Computed values

Within HSE06, rock-salt gallium nitride (space group No. 225) is found to have a calculated max. energy gap near EF of 1.898 eV and a calculated occupied-unoccupied gap of 1.898 eV. In experiments on GaN (wurtzite, P63mc), the band gap is 3.39 eV (298 K).

Na4SiCN4 (space group No. 12) was studied in HSE06, where its calculated band gap equals 2.3 eV.

Within HSE06, a (100)-oriented GaPd2Ca2 surface (space group No. 15) (9.5 Å thick) is found to have a mean density of states in a window of roughly ±0.2 eV centred on EF of 0.377 states/eV per atom.

A neutral Al-on-La antisite in La3VAlS7 (space group P63) (24-atom cell) was studied in PBE0 (remark: not the ground state), where its calculated max. energy gap near EF equals 2.375 eV, its calculated occupied-unoccupied gap equals 2.375 eV, its M_tot per cell equals 6 Bohr magnetons and its maximum spin magnetic moment on a single atom equals 2.503 Bohr magnetons.